DFT results

clean Si(001)-(2×1) capped with a single atomic layer of P, neutral Bi atom on Si's site, slab model with a 2.36 nm² lateral cell by RPBE//r2SCAN+rVV10 (remark: r2SCAN+rVV10 missed its lab check; includes a rearrangement of the surface) → ΔE_seg (L9 → L3, sub-dimer-row site), <0 favourable 0.38 eV
clean Si(001)-(2×1) capped with a single atomic layer of P, neutral S atom on Si's site, slab model with a 2.36 nm² lateral cell by rev-vdW-DF2//r2SCAN+rVV10 (remark: r2SCAN+rVV10 missed its lab check; may include the trapping of the dopant's carrier) → ΔE_seg (L9 → L3, sub-dimer-row site), <0 favourable -0.12 eV, segregation energy from layer 9 to layer 4 (beneath a dimer row), negative if favorable -0.01 eV, E(layer 6) − E(layer 9) -0.01 eV
clean Ge(001)-2×1, strained by −3.0% in its plane, neutral In atom on Ge's site, 1.20 nm² cell by RPBE//r2SCAN+rVV10 (remark: r2SCAN+rVV10 missed its lab check; includes a rearrangement of the surface) → ΔE_seg (L9 → L3, sub-dimer-row site), <0 favourable -0.45 eV
clean silicon(001)-2×1 with its top two layers of germanium, neutral Pb atom on Si's site, slab model with a 2.36 nm² lateral cell by RPBE//r2SCAN+rVV10 (remark: r2SCAN+rVV10 missed its lab check; includes a rearrangement of the surface) → ΔE_seg (L9 → L3, sub-dimer-row site), <0 favourable -0.53 eV